First-principles data

* BaAg$_2$Bi$_2$ [P$\bar{1}$], In$_{Ag}$ (6-fold site), 1/12 substitution: HSE06 mean density of states in a window of roughly ±0.4 eV centred on E$_F$ 0.183 states/eV per atom
* Mg$_5$In$_2$Sn$_2$, thin film exposing the (001) face, thickness ≈ 12 Å, indices referred to the ordered cell, Ga substituted for the outermost In: HISS theoretical band-gap energy 0.00 eV
* Sc$_4$GeS$_3$(100) surface [I4/mmm], 10.5 Å thick layer: PBEsol mean density of states in a window of roughly ±0.2 eV centred on E$_F$ 0.299 states/eV per atom
* MoRu3Al2 [P4/mmm]: PET-OMAD-S (machine-learned potential) bulk elastic modulus 230 GPa
* FeSO$_4$(100) surface [Pmn2$_1$], 11.9 Å thick layer: HSE06 (remark: not the ground state) ionization energy 7.09 eV
* columbite TiO$_2$, Ir$_{Ti}$, 1/8 substitution: PBEsol energy of substitution 7.66 eV
* Nb6AgHg3 [Amm2]: r2SCAN cell volume per atom 18.8 A^3/atom
* AgCuHgSiS$_4$(100) surface [I$\bar{4}$], 5.5 Å thick layer: r2SCAN+D3(BJ)-ATM ionization energy 6.01 eV
* Sc$_3$CoAg$_2$ [Cmmm]: HSE06 mean density of states in a window of roughly ±0.4 eV centred on E$_F$ 0.535 states/eV per atom
* Ba2SrNb2O8 [R-3m]: SevenNet-l3i5+D3(BJ) (machine-learned potential) cell volume per atom 17.2 A^3/atom
* SbTe [P$\bar{3}$m1], Sn$_{Sb}$ (site 1 of 3), 1/24 substitution: HSE06+D3(BJ) (remark: doubtful: it includes the strain energy of another functional's geometry) energy of substitution -0.58 eV
* LaMnIn$_5$ [P4/mmm]: HSE06 mean density of states in a window of roughly ±0.4 eV centred on E$_F$ 0.414 states/eV per atom, spin polarisation near the Fermi level -8.64 %, maximum local spin moment 4.276 μB
* HfTa3N6 [P21/m]: r2SCAN mean density of states in a window of roughly ±0.4 eV centred on E$_F$ 0.217 states/eV per atom
* AgHg$_2$InS$_4$ [Cm]: MS-PBEl (remark: doubtful: it includes the strain energy of another functional's geometry) E$_{form}$ -0.21 eV per atom
* Ac$_2$SH$_4$ [R$\bar{3}$m], V$_{Ac}^{×}$, periodic cell with 49 atoms: TASK cell spin magnetic moment 2.986 μB, maximum local spin moment 0.098 μB
* NbPt$_2$ [Immm]: HISS mean density of states in a window of roughly ±0.4 eV centred on E$_F$ 0.400 states/eV per atom
* Sr$_5$Ca [Pmmn], Zr$_{Ca}$, 1/4 substitution: PBEsol (remark: doubtful) cell spin magnetic moment 7.945 μB
* Fe2TlS2 [I4/mmm], (100) surface, 3.6 Å film: PBEsol theoretical band-gap energy 0.00 eV
* MnGaB(100) surface [Cmmm], 8.4 Å thick layer: HSE06 (remark: doubtful: it includes the strain energy of another functional's geometry) surface energy γ 0.61 J m-2
* YRh$_2$Sn(10$\bar{1}$0) surface [P6$_3$/mmc], 3.8 Å thick layer: HSE06 work function φ 3.45 eV
* GeSbF$_5$ [P1]: G0W0+BSE exciton binding energy (lowest direct state) 1.137 eV, excitation energy of the lowest-lying bright excitonic state 5.609 eV, n(589 nm) with excitonic effects 1.846
* CaInClBr$_2$(110) surface [Cmcm], 12.2 Å thick layer: SOGGA (remark: doubtful: it includes the strain energy of another functional's geometry) surface energy γ 0.25 J m-2
* CaAl4 [I4/mmm], La substituting for Ca, 1 in 9: AM05 mean density of states in a window of roughly ±0.4 eV centred on E$_F$ 0.366 states/eV per atom
* Ca$_2$GaAl$_2$(010) surface [C2/m], 6.7 Å thick layer: LDA work function φ 3.49 eV